{"compound": "initially clean Mo(100) after adsorption of 30.3 F atoms per nm²", "system": "reaction F(g) → F(surface), 0.79 nm² cell", "method": "RPBE//r2SCAN+rVV10", "remark": "r2SCAN+rVV10 missed its lab check; a rebuilt layer, which a real surface needn't reach; its electronic state is in doubt; r2SCAN+rVV10's magnetism here may be an artefact", "ΔE_r averaged over coverage from 0 to this value [eV]": -4.18}
{"compound": "amorphous GaZnO_x (Ga/Zn = 1/2)", "system": "Zn atom (bonded to 4 O; 3.71 Å from the defect) at interstitial H (charge -1; as H on metal; nearest metals Zn at 1.7 Å, Zn at 1.7 Å, Zn at 2.6 Å, Ga at 2.6 Å and Zn at 3.4 Å)", "method": "r2SCAN", "remark": "such values missed their lab check; a learned potential made the glass; usually not the lowest form at this charge", "C_Q(⁶⁷Zn) [MHz]": 21.4, "asymmetry parameter η of the electric field gradient tensor": 0.67}
{"compound": "interstitial H near the interface of amorphous HfO2 on amorphous Al2O3", "system": "0.3 Å into the amorphous Al2O3 from interface 2, bonded to 1 O at charge +1, bonded to 2 Hf at charge -1", "method": "TASK", "remark": "one site in one model; a metastable level in HSE06; not converged with the cell's size; the same calculation in HSE06 missed its lab check", "defect level (0/-1) above E_V of a-HfO2 [eV]": 0.91}
{"compound": "the gas-phase ion-pair formation e⁻ + AgCl(CO) → Ag(CO)⁺ + Cl⁻ + e⁻", "method": "CCSD(T)//ωB97X-D3(BJ)", "remark": "not checked against measurements", "thermochemical reaction threshold ΔE(0 K) [eV]": 7.20}